Computed values

cubic niobium carbide (100) on orthorhombic titanium monosilicide (210) was studied in r2SCAN+rVV10, where its work of separation equals 1.77 J/m², its shortest distance across equals 1.92 Å and its contact potential equals -0.82 eV.
Pm-3m ScRh3(111) on Pmmn Cu3Sn(100) was studied in r2SCAN+rVV10, where its work of separation equals 3.60 J/m², its shortest distance across equals 2.63 Å and its contact potential equals -0.41 eV.
tetragonal Cu₂CdSiTe₄ (110) on rhombohedral germanium telluride (112̄0) was studied in r2SCAN+rVV10, where its work of separation equals 0.50 J/m², its shortest distance across equals 2.51 Å and its interface dipole equals -0.03 eV.
δ-Ni₂Si (100) on wurtz-stannite Cu₂CdSiSe₄ (010) was studied in r2SCAN+rVV10 (remark: this method failed a lab check: work of separation), where its work of separation equals 1.66 J/m².
cubic lithium telluride (110) on ferroelectric orthorhombic hafnium oxide (110) was studied in r2SCAN+rVV10, where its work of separation equals 1.04 J/m², its shortest distance across equals 1.82 Å and its interface dipole equals 1.23 eV.
Within r2SCAN+rVV10, tetragonal Sr₂ZnN₂ (110) on rhombohedral KLaTe₂ (101̄4) is found to have a work of separation of 0.81 J/m², a shortest distance across of 2.44 Å and an interface dipole of -1.44 eV.
Within r2SCAN+rVV10, titanium disilicide (001) (Cmcm) on cubic silver oxide (110) (remark: this method failed a lab check: work of separation) is found to have a work of separation of 3.63 J/m².
Within r2SCAN+rVV10, P63/mmc MnSb(10-11) on P21/m Pt6Si5(001) is found to have a work of separation of 2.24 J/m², a shortest distance across of 2.49 Å and a contact potential of -1.61 eV.